theta-Al2Cu (space group I4/mcm), (101)-oriented surface, 7.5 Å thick layer by DFT-PBEsol => mean distance to the nearest neighbour 2.490 Å, distance between the film's outermost nuclei 6.202 Å, shortest distance between two atoms 2.433 Å
GeSi5 (space group Pm) by DFT-PBEsol => lattice constant a 6.706 Å, lattice constant b 3.876 Å, lattice constant c 9.485 Å, β of the conventional cell 90.03 °
HfZrTiN3 (space group P3m1), W substituting for Zr, 1 in 4 by DFT-PBEsol => lattice constant a 3.116 Å, lattice constant c 7.616 Å, mean distance from the doped site to its 6 nearest neighbours 2.226 Å, change in volume per atom -1.558 %
tetragonal SnP, (110)-oriented surface, 5.4 Å thick layer by DFT-PBEsol => work function 4.64 eV
C15 SrPt2, Zr_{Sr}, 1 out of 8 by DFT-PBE => density of states within about 0.4 eV of the Fermi level 0.614 states/eV per atom
Zr2NbN3 (zirconium niobium nitride) (space group P-3m1), C_{N} (next to 6 Zr), 1 out of 12 by DFT-PBE => lattice constant a 3.215 Å, lattice constant c 7.858 Å, mean distance from the doped site to its 6 nearest neighbours 2.286 Å, change in volume per atom 0.624 %
TlGa3Ge4Te4 (space group Cm), sheet, 1 layer by PBE0+D3(BJ) => theoretical smallest direct gap 1.784 eV
Cd3SSeTe (space group Imm2), (010)-oriented surface, 4.4 Å thick layer by PW91 => electron affinity 3.79 eV
InI (indium iodide) (space group Cmcm), (010)-oriented surface, 18.6 Å thick layer by LDA (VWN) => theoretical band gap 1.47 eV
Ti4GeSi7 (space group C2) by DFT (r2SCAN) => lattice constant a 4.816 Å, lattice constant b 8.269 Å, lattice constant c 8.564 Å, β of the conventional cell 90.04 °
W2MoSi6 (tungsten molybdenum silicide) (space group C2/m), (100)-oriented surface, 3.9 Å thick layer by RPBE => density of states within about 0.2 eV of the Fermi level 0.853 states/eV per atom
GeSi5N8 (space group F-43m), V_{Si}⁰ (6-fold site), 28-atom simulation cell by DFT-PBEsol => mean outward shift of the defect site's first shell of neighbours 0.161 Å, largest shift of a host atom 0.216 Å